Calculations on a C atom (in C5H2F6O2; bonded to 2 C and O) of reacted hexafluoroacetylacetone (enol) (inserted into a surface Si-Si bond) on NH2- and H-passivated Si(100)-2×1 (one of each per dimer, NH2 lining one side of the row and H the other) (adsorbate coverage of 0.85 per nm²) with r²SCAN ΔSCF on r²SCAN+rVV10 geometries (remark: its lab check passed, but had no case like this; other products may be lower; less sure, as electrons probably drifted into a level that the hole pulls down) yield an EB(C 1s) (adsorbate-free surface E_vac = 0, calibrated to one experimental line) of 291.10 eV. Calculations on F on O's site next to a vacancy of O in hexagonal La2O3 [P-3m1] (charge -2, spin 3/2, on the O site with 6 La at a mean 2.73 Å and the O site with 4 La at a mean 2.39 Å, about Cs symmetry, nucleus: F with 6 La at 2.64 to 2.96 Å and 1 O at 2.97 Å, part of the defect, 2.91 Å from the atom with the most spin) with r²SCAN on HSE06 geometries (remark: the ground state is unsure) yield an atomic spin population (Voronoi partitioning) of 0.072 electrons. With RPBE ΔSCF on r²SCAN+rVV10 geometries, we obtain for a Cl atom (in AlCl2; bonded to Al; one of 2 alike) of reacted AlMeCl2 (split into AlCl2 (on Co) and CH3 (on Si)) on uncovered (111) face of CoSi2 with a terminal silicon–cobalt–silicon trilayer (adsorbate coverage of 0.91 per nm²) (remark: not checked against measurements; other products may be lower) a core-level Cl 2p3/2 binding-energy shift (relative to Cl bonded to Al in gaseous AlMeCl2, after adding the adsorbate-free surface's work function) of -2.45 eV. With HSE06 on r²SCAN geometries, we obtain for an interstitial Ir atom in a-SiO2 with an OH:Si ratio of 1:6 (defect charge +2, EF at mid-gap, mean over cells (lowest-energy site in each)) (remark: not checked against measurements; the glass is a bond-switching model) a solution energy (atomic Ir reference) of -0.41 eV. Calculations on O absorbed interstitially just under the Al-terminated RuAl(100) surface (least tightly bound of 7 adsorbed O per cell (9.8 per nm²), incorporated at its most favorable site 2.15 to 4.3 Å into the slab, with the others kept on the surface) with rev-vdW-DF2 (remark: the layer reconstructs the surface, and other reconstructions may be lower) yield a maximum host-atom displacement induced by all O atoms in the cell of 1.58 Å and an O-induced host strain energy (supercell total for all O atoms) of 5.77 eV. With r²SCAN, we obtain for an In atom (bonded to 5 O; 3.64 Å from the defect) at an O vacancy (charge 0; the missing O was bonded to 4 In; nearest metals In at 1.8 Å, In at 2.0 Å, In at 2.4 Å, In at 2.7 Å and In at 3.6 Å) in amorphous InGaZnO_x (In/Ga/Zn molar ratio 4/1/1) (remark: such values missed their lab check, which had only other elements; a learned potential made the glass; it may ionize in a larger cell) a C_Q (e²qQ/h) of ¹¹⁵In of 194 MHz and an electric field gradient asymmetry parameter of 0.35. With transition-state theory on rev-vdW-DF2//r²SCAN+rVV10, we obtain for the reaction O-GaEt2* + O3 → O-GaEt(CH2CH2-OOOH)* (oxidant's insertion; following O-H* + GaEt3 → O-GaEt2* + C2H6; the grafted Ga is bonded to one O and one OH of the surface) on α-cristobalite SiO2(101) surface with a single-silanol density of 4.9 nm⁻² (1.63 nm² surface cell) (remark: not checked against measurements; a higher saddle may lie on the way; a lower path may exist; an electron probably moves on adsorption; its electronic state is in doubt; one determinant describes ozone poorly; the surface has already gained unpaired spins) a log10 k (s⁻¹) for barrier crossing from the adsorbed state, 100 °C of 4.3, a log10 k (s⁻¹) for barrier crossing from the adsorbed state, 200 °C of 5.9, a log10 k (s⁻¹) for barrier crossing from the adsorbed state, 300 °C of 6.9 and a log10 k (s⁻¹) for barrier crossing from the adsorbed state, 400 °C of 7.6. Calculations on the reaction of the HF2⁻ ion with SiH(GeH3)(OH)-H (a cluster model of SiGe) in water that breaks the Si-H bond (associative pathway, 3 additional explicit waters, etchant concentration 1 mol/L) with ωB97M-V/SMD//B3LYP-D4 (remark: this method missed its lab check) yield an electronic complexation energy (reactant complex minus separated reactants) of -40.1 kJ mol⁻¹, an electronic energy of transition state 1 (silicon–fluorine bond formation) referenced to the infinitely separated reactants of -4.1 kJ mol⁻¹, a ΔE_elec of the intermediate (adduct) vs. separated reactants of -28.9 kJ mol⁻¹, an electronic energy of TS2 (Si–H bond cleavage and H transfer) relative to separated reactants of 3.2 kJ mol⁻¹ and an electronic energy of the product complex relative to the isolated reactants of -129.9 kJ mol⁻¹. With r²SCAN, we obtain for palladium diffusing by the vacancy mechanism in HfN (hafnium nitride) [Fm-3m, No. 225] (occupying the N lattice site, associated with a missing N atom) (remark: not checked against measurements; activation energies built on it missed their lab check) a barrier to long-range 3D migration of 3.31 eV and a peak energy of the highest impurity–vacancy exchange step, measured from the most strongly bound impurity–vacancy pair of 2.83 eV. With B3LYP-D4/C-PCM, we obtain for the first transition state in the aqueous cleavage of the Si-O bond of Si(OSiH3)2(O⁻)-OSiH3 (a cluster model of SiO2 in an alkali) by F⁻ (3 further explicit waters, etchant at 1 mol/L, associative path; at this point: Si-F forms) (remark: continuum solvation is poor at so high a charge) a Si–O_LG distance (LG: leaving group) of 1.740 Å, an imaginary frequency magnitude of 142 cm-1, a bond-forming Si–F distance of 2.091 Å and an angle θ between the incipient bond and the bond to the leaving group (LG) of 170 deg. Calculations on a free-standing 0.47 nm diameter [100] nanowire of Al3 Ru2 [I4/mmm, No. 139] (4 atoms per unit cell, composition Al2Ru2, T = 300 K, transport along the wire axis) with PBEsol on rescaled r²SCAN geometries (remark: not checked against measurements; functionals differ widely on its moments) yield a ballistic Landauer conductance at μ − EF = -0.2 eV of 3.17 G₀, a ballistic Landauer conductance at μ − EF = -0.1 eV of 3.41 G₀, a ballistic Landauer conductance at μ − EF = +0.1 eV of 3.42 G₀ and a ballistic Landauer conductance at μ − EF = +0.2 eV of 2.99 G₀. With HISS, we obtain for a regular C-C bond plus N near the SiO2-on-4H-SiC interface, polar faces, model 4 (1.1 Å inside 4H-SiC from interface 1, SiO2/4H-SiC on the (0001) Si face) (remark: one site in one model; the passivant doesn't stay bonded at the defect; the defect moves or rebonds away from this site; includes a wider rearrangement of the stack; not checked against measurements) an energy of the passivation reaction with atoms taken from or returned to N2 molecules, for a Fermi level in the middle of the 4H-SiC band gap (negative when exothermic) of 0.96 eV and a passivation reaction energy (negative if exothermic) from NH3, releasing 3/2 H2, Fermi level at mid-gap of 4H-SiC of 2.19 eV.